{"compound": "W3VCrN5", "space_group": "R3m", "method": "PBEsol+DMFT", "remark": "not the ground state", "largest lasting moment of a d shell in the paramagnet [μB]": 2.694, "largest instantaneous moment of a d shell [μB]": 2.948}
{"compound": "ZrTiVS6", "space_group": "Cm", "system": "lattice fixed to that of ZrTiVSe6", "method": "PBEsol+DMFT", "largest lasting moment of a d shell in the paramagnet [μB]": 1.081, "largest instantaneous moment of a d shell [μB]": 1.879, "mass enhancement of the quasiparticles": 2.728}
{"compound": "CdCu4S5", "space_group": "I-4", "system": "lattice fixed to that of MnCu4S5", "method": "PBEsol+DMFT", "largest lasting moment of a d shell in the paramagnet [μB]": 0.032, "largest instantaneous moment of a d shell [μB]": 0.545, "mass enhancement of the quasiparticles": 1.035}
{"compound": "wolframite-type MnMoO4", "system": "-2.25% (001) biaxial strain, out-of-plane dimension fixed", "method": "PBEsol+DMFT", "largest lasting moment of a d shell in the paramagnet [μB]": 4.698, "largest instantaneous moment of a d shell [μB]": 4.731}
{"compound": "NbCrN", "space_group": "P4/nmm", "system": "-0.5% uniaxial strain along [110]", "method": "PBEsol+DMFT", "largest lasting moment of a d shell in the paramagnet [μB]": 0.131, "largest instantaneous moment of a d shell [μB]": 1.910, "mass enhancement of the quasiparticles": 1.216}
{"compound": "Rb2CuNiF6", "space_group": "Fm-3m", "method": "PBEsol+DMFT", "largest lasting moment of a d shell in the paramagnet [μB]": 1.923, "largest instantaneous moment of a d shell [μB]": 1.942}
{"compound": "VFeCoGa", "space_group": "F-43m", "system": "+1.6% [001] uniaxial strain", "method": "PBEsol+DMFT", "largest lasting moment of a d shell in the paramagnet [μB]": 0.548, "largest instantaneous moment of a d shell [μB]": 1.778, "mass enhancement of the quasiparticles": 1.775}
{"compound": "Rh4NiCu", "space_group": "P3m1", "system": "-1.6% [0001] uniaxial strain", "method": "PBEsol+DMFT", "largest lasting moment of a d shell in the paramagnet [μB]": 0.316, "largest instantaneous moment of a d shell [μB]": 1.308, "mass enhancement of the quasiparticles": 1.429}
{"compound": "Fe13Ge3", "space_group": "Pm-3m", "method": "PBEsol+DMFT", "largest lasting moment of a d shell in the paramagnet [μB]": 2.311, "largest instantaneous moment of a d shell [μB]": 2.574}
{"compound": "Co4InNi", "space_group": "P-6m2", "method": "PBEsol+DMFT", "largest lasting moment of a d shell in the paramagnet [μB]": 1.027, "largest instantaneous moment of a d shell [μB]": 1.695, "mass enhancement of the quasiparticles": 2.447}
{"compound": "HfV2SnS8", "space_group": "P2/m", "system": "on the lattice of TiV2SnS8", "method": "PBEsol+DMFT", "largest lasting moment of a d shell in the paramagnet [μB]": 0.971, "largest instantaneous moment of a d shell [μB]": 1.939, "mass enhancement of the quasiparticles": 1.722}
{"compound": "CrMoP2", "space_group": "P-6m2", "system": "P-6m2 site ordering, fraction of unlike pairs = 12%", "method": "PBEsol+DMFT", "largest lasting moment of a d shell in the paramagnet [μB]": 0.355, "largest instantaneous moment of a d shell [μB]": 1.962, "mass enhancement of the quasiparticles": 1.288}